Formula; Space group; System; Functional; Remark; ¹¹B quadrupolar coupling constant CQ [MHz]
boron nitride; F-43m; complex formed by a carbon-on-nitrogen substitution and a boron vacancy (C_{N}–V_{B}), charge 0, spin 1, about C3v symmetry, nucleus: B with 4 N at 1.53 to 1.58 Å, 1.53 Å from the atom with the most spin, mean of 3 alike; DD-PBE0 on HSE06 geometries; the sign means little, as η is near 1; 0.29